First-principles data

| compound | space group | case | theory | result |
|---|---|---|---|---|
| Rh7Cr | Fm-3m | neutral v_Rh (next to 2 Cr and 10 Rh), simulation box of 32 atoms | r2SCAN meta-GGA | density of states N(E) averaged over approximately EF ± 0.4 eV 1.123 states/eV per atom; near-EF spin polarization 14.31 %; total spin magnetic moment of the cell 8.468 μ_B; largest single-site spin moment (m_max) 3.139 μ_B |
| L1₂-ordered AgPt3 | - | Ga_Pt, 8.33% Ga doping | r2SCAN meta-GGA | density of states N(E) averaged over approximately EF ± 0.4 eV 0.739 states/eV per atom |